Q: What does MACE-MPA-0 (machine-learned potential) give for Ni(Pt) in a sheet of PdPtSTe3 (1 of 4 replaced) (remark: doubtful: it includes the strain energy of another functional's geometry)?
A: The substitution energy is 0.50 eV.

Q: What does r2SCAN give for Se(B) in BInNiRh2 [P2/m] (1 of 6 replaced)?
A: The substitution energy is 2.58 eV.

Task: estimate the r2SCAN result for Se(Te) in Cu2HgSnTe4 [I-42m] (1 of 16 replaced).
Answer: substitution energy -0.19 eV

Task: estimate the SOGGA result for Sb(Si) (site 5 of 5) in ordered Sn1.5Si2.5GeC3 [P1] (1 of 10 replaced) (remark: doubtful: it includes the strain energy of another functional's geometry).
Answer: substitution energy 1.28 eV

Q: What does r2SCAN give for Rb(Ba) in Ba2HoNbO6 [Fm-3m] (1 of 8 replaced)?
A: The substitution energy is 4.22 eV.

Task: estimate the rVV10 result for Nb substituting for Hf (site 2 of 3) in Hf3ZrS7Se [Pm] (1 in 6) (remark: doubtful).
Answer: substitution energy 2.06 eV

Q: What does PBEsol give for In(Fe) in cubic perovskite FeO3Sr (1 of 7 replaced)?
A: The substitution energy is 1.09 eV.

Q: What does TM give for Mo substituting for Ti in Ti2Pt9In [P4/mmm] (1 in 4) (remark: doubtful: it includes the strain energy of another functional's geometry)?
A: The substitution energy is 2.84 eV.

Q: What does HSE06 give for B(C) (next to 2 Ta and 4 Ti) in C4TaTi3 [Pm-3m] (1 of 16 replaced) (remark: doubtful)?
A: The substitution energy is 0.63 eV.

Q: What does r2SCAN give for Cd(Al) (next to 6 Al, 2 Pt and 6 Rh) in Al6PtRh5 [C2/m] (1 of 18 replaced)?
A: The substitution energy is 1.95 eV.

Q: What does HSE06 give for Rh(Zr) in cubic BaO3Zr [Pm-3m] (1 of 7 replaced) (remark: doubtful: two programs disagree under PBEsol)?
A: The substitution energy is 8.75 eV.

Q: What does MACE-MPA-0 (machine-learned potential) give for Hf(Zr) (site 3 of 3) in AlRu6Zr5 [C2/m] (1 of 10 replaced)?
A: The substitution energy is -0.39 eV.

Task: estimate the vdW-DF2 result for Nb(Mo) (site 1 of 2) in α-MoNiO4 [C2/m] (1 of 4 replaced) (remark: doubtful: it includes the strain energy of another functional's geometry).
Answer: substitution energy -1.08 eV

Q: What does r2SCAN+D3(BJ) give for As substituting for S (site 5 of 8) in Sn3Pt2S8Se2 [P3m1] (1 in 24)?
A: The substitution energy is 0.90 eV.

Q: What does PBEsol give for Sc(Hf) in AlAuHfNi [P-3m1] (1 of 8 replaced)?
A: The substitution energy is -0.38 eV.

Q: What does r2SCAN give for Sn(Cu) in chalcopyrite CuGaS2 (1 of 8 replaced)?
A: The substitution energy is 3.19 eV.

Q: What does r2SCAN+SOC give for Ta(Nb) in Nb4O12Sr3 [Im-3] (1 of 8 replaced)?
A: The substitution energy is -0.52 eV.

Q: What does HSE06 give for As(Sb) in Cu3Sb4Y3 [I-43d] (1 of 16 replaced)?
A: The substitution energy is -0.11 eV.

Task: estimate the HSE06 result for N(B) (4-fold site) in B4Mg [Pnma] (1 of 32 replaced) (remark: doubtful: it includes the strain energy of another functional's geometry).
Answer: substitution energy 1.36 eV

Task: estimate the SevenNet-0 (machine-learned potential) result for Co(Fe) in tau4-Al3FeSi2 [Pbcn] (1 of 4 replaced).
Answer: substitution energy 0.18 eV

Task: estimate the HSE06 result for Au(Cu) in CuIn4Mg [I4/mcm] (1 of 4 replaced) (remark: doubtful: it includes the strain energy of another functional's geometry).
Answer: substitution energy -0.78 eV

Task: estimate the LDA result for Ta substituting for Ge in β-Ge3N4 [P63/m] (1 in 12) (remark: doubtful: it includes the strain energy of another functional's geometry).
Answer: substitution energy -0.39 eV

Task: estimate the LAK result for Sc(Mg) (site 3 of 3) in Mg5P8 [C2/m] (1 of 10 replaced) (remark: doubtful: it includes the strain energy of another functional's geometry).
Answer: substitution energy -0.90 eV

Task: estimate the SevenNet-0 (machine-learned potential) result for As(Si) (5-fold site) in La2Pd4ScSi3 [C222] (1 of 9 replaced).
Answer: substitution energy -0.31 eV

Task: estimate the r2SCAN result for In(Sn) in CuScSe2SnTe [Cmcm] (1 of 6 replaced).
Answer: substitution energy -0.28 eV

Q: What does r2SCAN+rVV10 give for Lu substituting for La in NaLaFeWO6 [P21] (1 in 4) (remark: doubtful: it includes the strain energy of another functional's geometry)?
A: The substitution energy is 0.40 eV.

Q: What does rVV10 give for Bi(Zr) in Hf2S3Se3Zr [R3] (1 of 4 replaced)?
A: The substitution energy is 4.13 eV.

Q: What does PET-OMat-S (machine-learned potential) give for In(Mg) (13-fold site) in Ag2Mg3Rh [P4/mmm] (1 of 12 replaced)?
A: The substitution energy is 0.10 eV.

Task: estimate the HSE06 result for Zn(Ga) (next to 4 Cu, 4 Ga and 2 Pd) in Cu3Ga8Pd2 [Cmmm] (1 of 16 replaced).
Answer: substitution energy 0.03 eV

Q: What does PBEsol give for a substitutional vanadium impurity at the manganese site (14-fold site) in Au4Mn3 [I4/mmm] (1 of 15 replaced) (remark: not the ground state)?
A: The substitution energy is 0.32 eV.

Task: estimate the r2SCAN result for As(P) (5-fold site) in Ir2La2P3Pt2 [I-4m2] (1 of 12 replaced).
Answer: substitution energy 0.61 eV

Q: What does r2SCAN give for S(P) (site 1 of 8) in ordered In0.375Al0.625P [R3m] (1 of 24 replaced)?
A: The substitution energy is 0.35 eV.